First-principles data

When BaSr2Zn [P4mm, no. 99] is calculated with DFT-PBEsol, the incompressibility is 16 GPa. When Sc6InN7 [R-3, no. 148] is calculated with DFT-PBEsol, the incompressibility is 207 GPa. When BaMg3O4 [Pm-3m, no. 221] is calculated with MACE-MPA-0 (machine-learned potential), the incompressibility is 97 GPa. When Sr4Zr3PbO12 [Im-3m, no. 229] is calculated with BEEF-vdW, the incompressibility is 137 GPa. When AgGa2AsTe2 [I-4m2, no. 119] is calculated with PET-MAD-S 1.6 (machine-learned potential), the incompressibility is 50 GPa. When Ni2GaGe [P6_3/mmc, no. 194] is calculated with DFT-PBEsol, the incompressibility is 155 GPa. When K3Tl2InI6 [Cm] is calculated with SevenNet-l3i5 (machine-learned potential), the incompressibility is 14 GPa. When Ru2AlNi [Pmm2, no. 25] is calculated with DFT-PBEsol, the incompressibility is 239 GPa. When NbPt3 [Pm-3m, no. 221] is calculated with hybrid DFT (HSE06), the incompressibility is 276 GPa. We ran DFT-PBEsol on Ca3MgCdAl [I4/mmm, no. 139] and found that its incompressibility is 34 GPa. When Sr3PBr3 [Pm-3m, no. 221] is calculated with DFT-PBEsol, the incompressibility is 34 GPa. We ran PET-MAD-S 1.6 (machine-learned potential) on ZrTi3Au4 [P4mm, no. 99] and found that its incompressibility is 128 GPa. We ran DFT-PBEsol on Mg4GeSe5 [I4/m, no. 87] and found that its incompressibility is 65 GPa. When NbAsP [P4/nmm, no. 129] is calculated with DFT-PBEsol, the incompressibility is 154 GPa. When NiAgTe [P4/nmm, no. 129] is calculated with DFT-PBEsol, the incompressibility is 97 GPa. When Cd3MoN4 [Pmn2_1, no. 31] is calculated with PET-OMat-S (machine-learned potential), the incompressibility is 110 GPa. We ran DFT-PBEsol on Cs2Rb2AuI3 [Cmmm, no. 65] and found that its incompressibility is 10 GPa. We ran DFT-PBEsol on Zr2TaNb5S12 [P1] and found that its incompressibility is 66 GPa. When Cu5Bi [C2/m, no. 12] is calculated with DFT-PBEsol, the incompressibility is 116 GPa. When InAl7N5P3 [Pm, no. 6] is calculated with DFT-PBEsol, the incompressibility is 125 GPa. We ran PET-OMat-S (machine-learned potential) on Hg2Zn5STe6 [R3m, no. 160] and found that its incompressibility is 40 GPa. When AgMnAlTe3 [P1, no. 1] is calculated with SevenNet-l3i5 (machine-learned potential), the incompressibility is 41 GPa. When Cu2BiAlOSe3 [P1, no. 1] is calculated with SevenNet-0 (machine-learned potential), the incompressibility is 51 GPa. We ran PET-OMat-S (machine-learned potential) on Zr2Au3Ag [P4mm] and found that its incompressibility is 130 GPa.